Calculations on the (100) face of TaWMo4 (space group Cmmm) (6.7 Å film) with r²SCAN yield an electronic density of states near the Fermi level (within about 0.2 eV) of 1.013 states/eV per atom.
With r²SCAN, we obtain for a neutral vacancy on the Co sublattice (V_Co) in MnCo2Si (space group P4/mmm) (32-atom cell) an average outward displacement of the defect's nearest neighbors of -0.031 Å and a greatest distance moved by any host atom of 0.123 Å.
With r2SCAN+rVV10, we obtain for the (100) face of ordered MgSn0.5Si0.5P2 (space group I-4) (14.5 Å film) an ionization energy of 5.1 eV.
With vdW-DF2, we obtain for a neutral vacancy on the Sn sublattice (V_Sn) (site 1 of 2) in SnSi6 (space group Cm) (42-atom cell) (remark: doubtful) a total spin moment ms of the cell of 0.295 μB and a highest spin magnetic moment among all atomic sites of 0.056 μB.
With rev-vdW-DF2, we obtain for Al2Sn4O11 (space group P-1) (remark: doubtful) a reciprocal of the direction-averaged inverse hole effective mass of 3.636 m₀.
Calculations on Bi substituting for Sb (13-fold site) in Ti2Fe3Sb2 (space group R3m) (1 in 8) with LDA (remark: doubtful: it includes the strain energy of another functional's geometry) yield a substitution energy E_sub of 1.6 eV.
Calculations on NbVNi (space group Amm2) with PBEsol yield an electronic density of states near the Fermi level (within about 0.4 eV) of 1.129 states/eV per atom.
Calculations on the (10-10) face of CaAu2In (space group P63/mmc) (8.1 Å film) with r2SCAN+SOC yield an electron work function of 3.7 eV.
With PBEsol, we obtain for ordered In0.125Al0.875N (space group Pm) a calculated widest band gap in the vicinity of the Fermi level of 2.597 eV and a calculated energy separation between the highest filled and lowest empty states of 2.597 eV.
With HSE06, we obtain for Pd3Pt2Ag3 (space group Amm2) (remark: doubtful: it includes the strain energy of another functional's geometry) a Pt5Ag3–Pd5Ag3 mixing energy (Amm2 endmembers as reference) of -10.28 meV atom⁻¹.
Calculations on the (10-10) face of potassium chromium disulfide (space group P-3m1) (12.4 Å film) with r2SCAN+SOC yield a calculated bandgap energy of 1.0 eV.
With PBEsol, we obtain for BaCaZn (space group P4/mmm) a formation enthalpy of -0.1 eV atom⁻¹.
With MS-B86bl, we obtain for a neutral P vacancy in InGaAl2P4 (space group I-42m) (40-atom cell) a calculated widest band gap in the vicinity of the Fermi level of 1.308 eV and a calculated energy separation between the highest filled and lowest empty states of 0.000 eV.
With PBEsol+DMFT, we obtain for Cu6MoO8 (space group Pm-3) a highest long-lived on-site d-electron moment in the paramagnetic (PM) phase of 1.858 μB and a largest instantaneous d-shell magnetic moment of 2.207 μB.
Calculations on ordered Mg0.25Cd0.75Te (space group Cm) with HSE06 yield a smallest interatomic separation of 2.804 Å.
Calculations on a neutral Cu interstitial defect (Cu_i) in Li2CaThTe4 (space group P2/m) (32-atom cell) with HSE06 yield a calculated widest band gap in the vicinity of the Fermi level of 1.414 eV and a calculated energy separation between the highest filled and lowest empty states of 0.000 eV.
With HSE06, we obtain for a (010)-cut slab of Mg3In2Ga (about 14 Å thick ({110} on the underlying tetragonal axes), with Pb for the outermost Ga) a calculated bandgap energy of 0.0 eV.
Calculations on the (11-20) face of CaHgO2 (space group R-3m) (7.1 Å film) with PBEsol yield an ionization energy of 4.9 eV.
Calculations on ordered In0.5Ga0.5Te0.75S0.25 (space group Fmm2) with r²SCAN (remark: doubtful: the cell and its end members may not have kept one structure) yield an InGaTe2–InGaS2 mixing energy (I4/mcm endmembers as reference) of 17.01 meV atom⁻¹.
With r2SCAN+SOC, we obtain for ScZrN2 (space group P4/mmm) an atomic volume of 12 Å3/atom.
Calculations on a neutral O vacancy in CaGd2O4 (space group Fd-3m) (28-atom cell) with PBEsol yield an average outward displacement of the defect's nearest neighbors of 0.075 Å and a greatest distance moved by any host atom of 0.124 Å.
Calculations on the (010) surface of GaAlBAs3 (space group Cm) (5.6 Å film) with PBEsol yield a γ_surf of 0.8 J/m2.
With optB86b-vdW, we obtain for the (110) surface of Ag4Al3 (space group C2/m) (8.3 Å film) an electron work function of 4.4 eV.
Calculations on a Fe-on-Ni substitution (Fe_Ni) (site 2 of 3) in Sr2Ni4Ga3Sn (space group C222) (1 in 12) with r2SCAN+rVV10 yield a substitution energy E_sub of 1.1 eV.